DFT results

1. gallium nitride (GaN), iron interstitial defect, charge +3, spin 5/2, about C3v symmetry, nucleus: Ga with 4 N at 1.88 to 2.06 Å and 1 Fe at 2.54 Å, 2.54 Å from the atom with the most spin, mean of 3 alike: DD-PBE0 on HSE06 geometries (remark: the isotropic part lacks core polarization) Fermi contact term for ⁶⁹Ga -6.69 MHz, ⁶⁹Ga anisotropic hyperfine parameter b (A∥ = a + 2b) -0.58 MHz